{"formula": "CdZnSeTe", "sg": "I212121", "case": "Bi substituting for Se (site 2 of 2), 1 in 8", "xc": "PBEsol", "remark": "doubtful", "net spin magnetization integrated over the cell [μ_B]": 0.190, "largest local magnetic moment (spin contribution) [μ_B]": 0.040}
{"formula": "S₆TiZr₂", "sg": "P3̄m1", "case": "N at the S position (N_S) (site 2 of 3), 1 in 24", "xc": "LDA", "remark": "doubtful", "net spin magnetization integrated over the cell [μ_B]": 0.000, "largest local magnetic moment (spin contribution) [μ_B]": 0.000}
{"formula": "In2Ge2O7", "sg": "Fd-3m", "case": "Na substituting for Ge, 1 in 8", "xc": "r2SCAN", "net spin magnetization integrated over the cell [μ_B]": 3, "largest local magnetic moment (spin contribution) [μ_B]": 0.283}
{"formula": "CuBS2", "sg": "I-42d", "case": "Br substituting for S, 1 in 16", "xc": "PBEsol", "remark": "doubtful", "net spin magnetization integrated over the cell [μ_B]": 0.181, "largest local magnetic moment (spin contribution) [μ_B]": 0.028}
{"formula": "fluorite cerium(IV) oxide", "case": "Nb at the Ce position (Nb_Ce), 1 in 8", "xc": "LDA", "net spin magnetization integrated over the cell [μ_B]": 1, "largest local magnetic moment (spin contribution) [μ_B]": 0.164}
{"formula": "FeO₆RuSr₂", "sg": "C2/m", "case": "neutral Sr vacancy (V_Sr), 40-atom cell", "xc": "r2SCAN+rVV10", "net spin magnetization integrated over the cell [μ_B]": 30, "largest local magnetic moment (spin contribution) [μ_B]": 3.910}
{"formula": "Al₈As₃PSb₄", "sg": "R3m", "case": "Sn at the Sb position (Sn_Sb) (site 1 of 4), 8.33% Sn", "xc": "vdW-DF2", "remark": "doubtful", "net spin magnetization integrated over the cell [μ_B]": 0.171, "largest local magnetic moment (spin contribution) [μ_B]": 0.037}
{"formula": "CsScS2", "sg": "R3m", "case": "neutral S vacancy (site 2 of 2), 28-atom cell", "xc": "PBEsol", "remark": "doubtful: the moment doesn't fit the electron count, so bands are partly filled on this k-mesh", "net spin magnetization integrated over the cell [μ_B]": 1.108, "largest local magnetic moment (spin contribution) [μ_B]": 0.078}
{"formula": "Mn₂O₃Ra", "sg": "C2/m", "case": "neutral O self-interstitial (Oᵢ), 36-atom cell", "xc": "vdW-DF2", "net spin magnetization integrated over the cell [μ_B]": 0.000, "largest local magnetic moment (spin contribution) [μ_B]": 4.182}
{"formula": "Na3VBr6", "sg": "C2", "case": "neutral Br vacancy (site 2 of 3), 30-atom cell", "xc": "WC", "net spin magnetization integrated over the cell [μ_B]": 7, "largest local magnetic moment (spin contribution) [μ_B]": 2.341}
{"formula": "CdZn2O3", "sg": "Pm", "case": "neutral Cd vacancy (site 1 of 2), 24-atom cell", "xc": "r2SCAN", "net spin magnetization integrated over the cell [μ_B]": 1.999, "largest local magnetic moment (spin contribution) [μ_B]": 0.446}
{"formula": "S₃Sn₂Te", "case": "Bi at the Sn position (Bi_Sn) (next to 4 S and 2 Te) in a sheet, 1 in 12", "xc": "PBEsol", "remark": "doubtful: the moment doesn't fit the electron count, so bands are partly filled on this k-mesh", "net spin magnetization integrated over the cell [μ_B]": 0.505, "largest local magnetic moment (spin contribution) [μ_B]": 0.064}
{"formula": "spinel nickel germanate", "case": "Al at the Ni position (Al_Ni), 1 in 8", "xc": "r2SCAN", "net spin magnetization integrated over the cell [μ_B]": 13.04, "largest local magnetic moment (spin contribution) [μ_B]": 1.633}
{"formula": "galena (lead sulphide)", "sg": "Fm3̄m", "case": "Rh at the Pb position (Rh_Pb), 1 in 16", "xc": "r2SCAN", "remark": "doubtful", "net spin magnetization integrated over the cell [μ_B]": 1, "largest local magnetic moment (spin contribution) [μ_B]": 0.604}
{"formula": "α-nickel molybdate", "sg": "C2/m", "case": "W at the Mo position (W_Mo) (site 1 of 2), 25% W", "xc": "TASK", "net spin magnetization integrated over the cell [μ_B]": 7.999, "largest local magnetic moment (spin contribution) [μ_B]": 1.699}
{"formula": "Ga2BiSbO8", "sg": "Cmmm", "case": "neutral Ga-on-Bi antisite, 48-atom cell", "xc": "TASK", "net spin magnetization integrated over the cell [μ_B]": 0.003, "largest local magnetic moment (spin contribution) [μ_B]": 0.001}
{"formula": "pseudo-hollandite Cr₅S₈Tl", "case": "neutral S vacancy (V_S) (site 3 of 4), 28-atom cell", "xc": "r2SCAN+rVV10", "remark": "not the ground state", "net spin magnetization integrated over the cell [μ_B]": 32, "largest local magnetic moment (spin contribution) [μ_B]": 3.268}
{"formula": "AgC4N3", "sg": "Ima2", "case": "Pb substituting for Ag, 1 in 4", "xc": "rVV10", "net spin magnetization integrated over the cell [μ_B]": 1, "largest local magnetic moment (spin contribution) [μ_B]": 0.177}
{"formula": "F₆MgRh", "sg": "R3̄", "case": "Sb at the Rh position (Sb_Rh), 1 in 4", "xc": "EV93", "net spin magnetization integrated over the cell [μ_B]": 2.001, "largest local magnetic moment (spin contribution) [μ_B]": 0.473}
{"formula": "rhombohedral AlBiO₃", "case": "Ni at the Bi position (Ni_Bi), 1 in 8", "xc": "r2SCAN", "net spin magnetization integrated over the cell [μ_B]": 3, "largest local magnetic moment (spin contribution) [μ_B]": 1.698}
{"formula": "O₈Ta₂Zn₃", "sg": "C2/c", "case": "As at the Zn position (As_Zn) (site 1 of 2), 1 in 6", "xc": "optB88-vdW", "net spin magnetization integrated over the cell [μ_B]": 1, "largest local magnetic moment (spin contribution) [μ_B]": 0.565}
{"formula": "CrFO₄Y", "sg": "C2/m", "case": "Br at the O position (Br_O) (site 1 of 3), 1 in 16", "xc": "PBEsol", "net spin magnetization integrated over the cell [μ_B]": 1, "largest local magnetic moment (spin contribution) [μ_B]": 0.699}
{"formula": "AsBrCd₃Cl₂", "sg": "Pm", "case": "Te at the Cl position (Te_Cl) (2-fold site), 1 in 8", "xc": "PBEsol", "remark": "doubtful", "net spin magnetization integrated over the cell [μ_B]": 0.403, "largest local magnetic moment (spin contribution) [μ_B]": 0.212}
{"formula": "Bi₂Ca₂CsRb", "sg": "P4mm", "case": "neutral Bi vacancy (V_Bi) (site 1 of 2), 24-atom cell", "xc": "MS0", "remark": "doubtful: the moment doesn't fit the electron count, so bands are partly filled on this k-mesh", "net spin magnetization integrated over the cell [μ_B]": 0.828, "largest local magnetic moment (spin contribution) [μ_B]": 0.012}